Simulation summary

1. Cr1 La2 O6 Zn1 (R3̄), neutral point defect V_Cr, 40-atom supercell, referenced to the pure elements: r²SCAN+rVV10 formation energy E_f 9.11 eV
2. Fe1 La2 O6 Pd1 (R3̄), neutral point defect V_La, 30-atom simulation cell: HSE (remark: not the ground state) density of states N(E) averaged over approximately EF ± 0.4 eV 0.000 states/eV per atom, total magnetic moment per cell 15 μB, maximum local spin moment 4.070 μB
3. Al1 Li5 S4 (P2₁/m), point defect Ge_Al, 1 of 4 replaced: r²SCAN lattice constant a 6.243 Å, b-axis length 7.832 Å, c-axis lattice parameter 6.883 Å, average distance from the impurity site to the 4 nearest atoms 2.382 Å, change in average atomic volume 1.078 %
4. Au1 Fr1 Se1 (Cmcm), neutral point defect V_Au, 24-atom simulation cell: r²SCAN average outward movement of the atoms coordinating the defect site 0.136 Å, largest displacement of a host atom 0.331 Å
5. ordered Ba₀.₂₅Sr₀.₇₅S (Cmmm), point defect P_S (next to 1 Ba and 5 Sr), 1 of 16 replaced: HSE (remark: doubtful: two programs disagree under PBEsol) maximum local spin moment 0.672 μB
6. Cu1 Pt2 Ti1 (P4/mmm), (110) face, d_slab = 11.4 Å: LDA density of states N(E) averaged over approximately EF ± 0.2 eV 0.410 states/eV per atom
7. Fe2 Mn1 Ni7 Pd2 (P4̄m2), point defect Co_Pd, 1 of 8 replaced: r²SCAN density of states N(E) averaged over approximately EF ± 0.4 eV 0.534 states/eV per atom, spin polarisation in the vicinity of the Fermi level -47.53 %, total magnetic moment per cell 65.18 μB, maximum local spin moment 3.881 μB
8. ordered In₀.₆₂₅Ga₀.₃₇₅P (P1), point defect Sn_In (site 1 of 5), 1 of 10 replaced: r²SCAN lattice constant a 4.094 Å, b-axis length 7.003 Å, c-axis lattice parameter 14.07 Å, average distance from the impurity site to the 4 nearest atoms 2.549 Å, change in average atomic volume 0.625 %
9. Co1 Fe2 Pt3, thin film exposing the (010) face, ~11 Å thick ({110} of the parent tetragonal lattice), outermost Fe replaced by Cu: r²SCAN magnetization M 1.37 μ_B/atom
10. F2 O2 Rb1 (C2/m), (100) face, d_slab = 10.0 Å: GGA-PBEsol WF 5.89 eV
11. Li3LaNb4O12 (Im-3), Ag substituting for Li, 1 in 6: SCAN+rVV10 density of states N(E) averaged over approximately EF ± 0.4 eV 0.198 states/eV per atom
12. Ta4TiWMo10 (Cmmm): GGA-PBEsol enthalpy of formation -0.15 eV per atom
13. GaSi2GeC3N (Pm): HSE volume 10.9 Å^3/atom
14. CaYTeSe (R3m), (11-20) surface, 8.4 Å film: WC (remark: doubtful: it includes the strain energy of another functional's geometry) surface energy per unit area 0.83 J/m2
15. Al1 Hf1 Pd6 (P4/mmm), point defect Sc_Hf, 1 of 4 replaced: PET-MAD-S 1.6 (machine-learned potential) substitution energy E_sub 0.04 eV
16. ordered W₀.₂₅Mo₀.₇₅Ru (P6̄m2), (112̄0) face, d_slab = 4.1 Å: r²SCAN density of states N(E) averaged over approximately EF ± 0.2 eV 1.101 states/eV per atom
17. Na1 O2 Tl1 (I4₁/amd): GGA-PBEsol enthalpy of formation -1.10 eV per atom
18. Ag2CuAl4 (R3m), Pb substituting for Al (next to 3 Ag, 6 Al and 3 Cu), 1 in 16: SOGGA (remark: doubtful: it includes the strain energy of another functional's geometry) substitution energy E_sub 1.24 eV
19. Mn1 Ti1 V2 (Immm): GGA-PBEsol Debye temperature from elastic constants 413.1 K
20. I12 Ni1 Sc7 (R3̄), neutral point defect V_I (site 1 of 2), 40-atom simulation cell: r²SCAN maximum local spin moment 0.703 μB
21. Pd1 V1 (P4/nmm), (001) face, d_slab = 5.9 Å: BEEF-vdW (remark: doubtful) density of states N(E) averaged over approximately EF ± 0.2 eV 1.551 states/eV per atom
22. Cu1 Sr2, thin film exposing the (110) face, ~8 Å thick, outermost Cu replaced by Mg: EV93 WF 2.68 eV
23. NaCl-type GaP: GGA-PBEsol density of states N(E) averaged over approximately EF ± 0.2 eV 0.528 states/eV per atom, average electron speed at the Fermi level 8.391 10⁵ m/s
24. As1 Rh2 Sb1 Zr2 (P4̄m2): RPA@r²SCAN mixing enthalpy with respect to F4̄3m ZrRhSb and F4̄3m ZrRhAs 20.88 meV/atom